First-principles data

| formula | space group | system | method | remark | γ_surf [J m-2] |
|---|---|---|---|---|---|
| Cd3Se2Te(0 1 0) surface | Imm2 | film thickness 13.2 Å | r2SCAN+SOC | doubtful: it includes the strain energy of another functional's geometry | 0.36 |
| CoAg2Cu | R3m | (11-20) surface, 5.4 Å film | PET-OMat-S (machine-learned potential) | - | 1.02 |
| Ag2S2SnTe(1 0 0) surface | Cmc21 | film thickness 6.1 Å | r2SCAN meta-GGA | - | 0.21 |
| Ba2Pt(11-20) surface | R-3m | film thickness 13.5 Å | HSE06 hybrid DFT | doubtful: it includes the strain energy of another functional's geometry | 0.48 |
| AuSn5P4 | I4/mmm | (110) surface, 11.1 Å film | r2SCAN+SOC | doubtful: it includes the strain energy of another functional's geometry | 0.44 |
| CdPo(1 1 0) surface | F-43m | film thickness 7.1 Å | r2SCAN+D3(BJ) | doubtful: it includes the strain energy of another functional's geometry | 0.32 |
| BiGaSn2(1 1 0) surface | I-42d | film thickness 4.5 Å | mBEEF | doubtful: it includes the strain energy of another functional's geometry | 0.43 |
| Y3PdAg2 | P-3m1 | (11-20) surface, 7.5 Å film | MACE-MPA-0 (machine-learned potential) | - | 0.86 |
| Pt2Ta(0 0 1) surface | Cmcm | film thickness 11.8 Å | r2SCAN+rVV10 | - | 2.32 |
| MoNbP3Ta(0 1 0) surface | Amm2 | film thickness 9.8 Å | DFT (PBEsol) | doubtful: the cells may differ in a second way, such as a distortion that only some of them made, so their differences needn't come from the stated change | 2.67 |
| PbS2Sn(0 1 0) surface | C2/m | film thickness 8.2 Å | WC | doubtful: it includes the strain energy of another functional's geometry | 0.43 |
| Ru5YZr4(1 0 1) surface | P4/mmm | film thickness 9.6 Å | DFT (PBEsol) | - | 2.60 |
| Pd3As2 | Ibam | (010) surface, 20.5 Å film | PET-MAD-S 1.6 (machine-learned potential) | - | 0.69 |
| AgBa2O4(0 0 1) surface | I4/mmm | film thickness 12.9 Å | r2SCAN meta-GGA | - | 0.51 |
| CuGa2Ni3Zr2(11-20) surface | P3m1 | film thickness 10.2 Å | DFT (PBEsol) | - | 2.10 |
| MgTiIrPt | I-4m2 | (100) surface, 8.3 Å film | rMS-RPBEl | doubtful: it includes the strain energy of another functional's geometry | 2.05 |
| rutile O2V(1 0 1) surface | P42/mnm | film thickness 11.9 Å | HSE03 | doubtful: it includes the strain energy of another functional's geometry | 0.86 |
| AlRh2Ta(1 1 0) surface | P4/mmm | film thickness 8.1 Å | HSE06 hybrid DFT | doubtful: it includes the strain energy of another functional's geometry | 2.61 |
| ordered Ga0.7Al0.3(1 1 0) surface | C2/m | film thickness 15.3 Å | DFT-LDA | doubtful: it includes the strain energy of another functional's geometry | 0.76 |
| YCuOSe | P4/nmm | (100) surface, 5.8 Å film | HSE06 hybrid DFT | - | 0.99 |
| YRhBi2 | P4/nmm | (100) surface, 4.5 Å film | DFT-LDA | doubtful: it includes the strain energy of another functional's geometry | 0.76 |
| BaN6 | P21/m | (010) surface, 10.8 Å film | HISS | doubtful: it includes the strain energy of another functional's geometry | 0.30 |
| Nb4Ti(1 1 0) surface | C2/m | film thickness 13.0 Å | optB86b-vdW | doubtful: it includes the strain energy of another functional's geometry | 2.60 |
| Hf6Ti2Zr(10-10) surface | P6/mmm | film thickness 12.6 Å | r2SCAN meta-GGA | - | 2.20 |
| Mo10Ta(1 0 0) surface | C2/m | film thickness 11.2 Å | r2SCAN+SOC | - | 3.48 |
| Sc2Ir3Zn | P-3m1 | (11-20) surface, 13.3 Å film | optB86b-vdW | doubtful: it includes the strain energy of another functional's geometry | 2.19 |
| Sc5SiTe4(1 0 0) surface | I4/m | film thickness 9.1 Å | HSE12s | doubtful: it includes the strain energy of another functional's geometry | 0.87 |
| CaGe6Ni4(0 0 1) surface | I-42m | film thickness 4.4 Å | HSE06 hybrid DFT | doubtful: it includes the strain energy of another functional's geometry | 1.06 |
| BCa2Rh6(1 1 1) surface | Fm-3m | film thickness 4.7 Å | BEEF-vdW | doubtful: it includes the strain energy of another functional's geometry | 1.45 |
| Co4Sb2Sc(1 0 0) surface | P42/mnm | film thickness 10.9 Å | HSEsol | doubtful: it includes the strain energy of another functional's geometry | 1.17 |
| CSi8Sn(0 1 0) surface | Cm | film thickness 7.4 Å | PET-MAD-S 1.6 (machine-learned potential) | - | 1.27 |
| Ag5La4Sr(1 1 0) surface | P4/mmm | film thickness 5.3 Å | r2SCAN meta-GGA | doubtful: the cells may differ in a second way, such as a distortion that only some of them made, so their differences needn't come from the stated change | 0.76 |